amorphous Ga-Zn mixed oxide with a molar Ga-to-Zn ratio of 5:1, O atom (of a hydroxyl; neighbours Ga at 1.84 Å (which has 4 O), Ga at 1.95 Å (5 O); H at 0.977 Å; 0.98 Å from the defect) at interstitial H (charge +1; as a hydroxyl; nearest metals Ga at 2.4 Å, Ga at 2.4 Å, Ga at 2.8 Å, Zn at 2.9 Å and Ga at 3.0 Å) | r²SCAN with a full core hole (remark: such values missed their lab check; a learned potential made the glass) | shift of the onset of the O K-edge absorption (relative to the same atom without the defect) 3.07 eV | shift of the centroid of the O K-edge absorption (relative to the same atom without the defect) 1.27 eV
InGaZnO$_{4}$ (amorphous, quench rate = 270 K/ps), O atom (neighbours Zn at 1.86 Å (which has 3 O), Ga at 1.92 Å (4 O), Zn at 2.14 Å (5 O), In at 2.27 Å (5 O); 3.47 Å from the defect) at an O vacancy (charge +2; the missing O was bonded to 1 In and 2 Zn; nearest metals Zn at 2.6 Å, Zn at 2.7 Å, In at 3.1 Å, Zn at 3.5 Å and Ga at 3.6 Å) | r²SCAN with half a core hole (remark: such values missed their lab check; a learned potential made the glass; includes a lasting rearrangement of the glass) | shift of the onset of the O K-edge absorption (relative to the same atom without the defect) -0.04 eV | shift of the centroid of the O K-edge absorption (relative to the same atom without the defect) -0.02 eV